Computed values

tetragonal SrMnSn in No. 129 (in the unit cell of BaMnSn) was studied in r2SCAN+rVV10, where its mean distance to the closest neighbouring atom equals 3.100 angstrom and its average distance from the Sr site to its 8 nearest neighbors equals 3.502 angstrom.